Calculated properties

HfZrSi<sub>2</sub>O<sub>8</sub> (I-4m2), neutral missing Si atom (VSi) (site 2 of 2), pure-element reservoirs, 36-atom supercell by PBE -> energy of formation 14.77 eV